ordered W0.75Mo0.25O3 (space group Pmm2), biaxially strained by -4.5% in the (001) plane; DFT-PBEsol; mean in-plane stress, positive in tension -16.26 GPa
barium calcium titanium oxide (BaCaTi2O6) (space group P4/mmm), biaxially strained by -1.5% in the (001) plane; DFT-PBEsol; mean in-plane stress, positive in tension -6.211 GPa
Sn2GeTe3 (space group P-3m1), biaxially strained by -2% in the (11-20) plane; DFT-r2SCAN; mean in-plane stress, positive in tension -1.755 GPa
Ba2ZrTiO6 (space group P4/mmm), -2.4% biaxial strain in the (110) plane; DFT-PBE; mean in-plane stress, positive in tension -8.629 GPa